MgHfPd2Bi2 (I-42d) by r2SCAN+SOC (remark: The undoped crystal's own electrons and holes change the coefficient by 10 μV/K or more up to 10¹⁹ per cm³ at 300 K, up to 10²⁰ at 600 K and up to 10²⁰ at 900 K, and the second set's often at heavier doping and lower temperature too. Those values hang on the overlap, and on giving electrons and holes the same relaxation time. HSE06 gives these bands no gap) => σ_aa/τ at zero doping and T = 300 K 2.4 ×10¹⁸ per Ω m s, σ_aa/τ at zero doping and T = 600 K 4.7 ×10¹⁸ per Ω m s, σ_aa/τ at zero doping and T = 900 K 8.1 ×10¹⁸ per Ω m s, intrinsic electrical conductivity in the c direction divided by the relaxation time at 300 K 1.2 ×10¹⁸ per Ω m s, intrinsic electrical conductivity in the c direction divided by the relaxation time at 600 K 3.8 ×10¹⁸ per Ω m s, intrinsic electrical conductivity in the c direction divided by the relaxation time at 900 K 7.3 ×10¹⁸ per Ω m s
anatase-type tantalum oxide nitride by r2SCAN => wavenumber ν̃ of the most intense IR line 512 cm-1, I_IR of the strongest band 3519 km/mol, infrared intensity sum 6937 km/mol, highest infrared-active longitudinal optical mode frequency 848 cm-1
LaRhSi (P2_13) by r2SCAN => mean force-constant self-term for La 68 N/m, mean force-constant self-term for Rh 156 N/m, mean force-constant self-term for Si 164 N/m
chalcopyrite magnesium silicon arsenide by r2SCAN+SOC => intrinsic Seebeck coefficient along the a axis at 900 K -316 μV K⁻¹, thermopower S (undoped, c direction, 900 K) -254 μV K⁻¹
MoSi2-type Ti2Zn (I4/mmm) by r2SCAN => vibrational free energy at 50 K 34 meV atom⁻¹, vibrational free energy at 100 K 32 meV atom⁻¹, vibrational free energy at 200 K 15 meV atom⁻¹, vibrational free energy at 298 K -11 meV atom⁻¹, vibrational free energy at 600 K -136 meV atom⁻¹, vibrational free energy at 1000 K -360 meV atom⁻¹
BiP5 (P2_1/m) by HSE06+SOC => intrinsic conductivity per unit relaxation time (σ/τ) at T = 300 K 7.4 ×10¹⁸ per Ω m s, intrinsic conductivity per unit relaxation time (σ/τ) at T = 600 K 11 ×10¹⁸ per Ω m s, intrinsic conductivity per unit relaxation time (σ/τ) at T = 900 K 16 ×10¹⁸ per Ω m s
TiSn9O20 (C2/m) by r2SCAN => V/N 12 Å³ per atom
BaB4Se7 (Pmn2_1), temperature: 300 K by r2SCAN => median free path ℓ of the phonons that carry heat 32 nm, median phonon group velocity (heat-carrying modes) 2.2 km s⁻¹, median lifetime of heat-carrying phonons 15 ps
Na2Mg(SeO4)2·2H2O (P-1), mobile holes (h⁺) by r2SCAN+SOC (remark: The holes are so heavy that they may hop rather than move in bands, which the calculation assumes) => thermopower at 900 K for a doping level of 1e+18 cm⁻³ 879 μV K⁻¹, thermopower at 900 K for a doping level of 1e+19 cm⁻³ 681 μV K⁻¹, thermopower at 900 K for a doping level of 1e+20 cm⁻³ 483 μV K⁻¹, thermopower at 900 K for a doping level of 1e+21 cm⁻³ 286 μV K⁻¹
brizziite (sodium metaantimonate), mobile holes (h⁺) by HSE06+SOC (remark: The holes are so heavy that they may hop rather than move in bands, which the calculation assumes) => thermopower at 900 K for a doping level of 1e+18 cm⁻³ 944 μV K⁻¹, thermopower at 900 K for a doping level of 1e+19 cm⁻³ 746 μV K⁻¹, thermopower at 900 K for a doping level of 1e+20 cm⁻³ 548 μV K⁻¹, thermopower at 900 K for a doping level of 1e+21 cm⁻³ 350 μV K⁻¹
zirconium diarsenide (ZrAs2) (Pnma) by r2SCAN => plasma frequency along the a axis 2.1 eV, Drude plasma frequency along b 2.0 eV, Drude plasma energy ħω_p in the c direction 1.2 eV
Ba3AlSb3 (Cmce) by r2SCAN+rVV10 => mean force-constant self-term for Ba 52 N/m, mean force-constant self-term for Al 110 N/m, mean force-constant self-term for Sb 76 N/m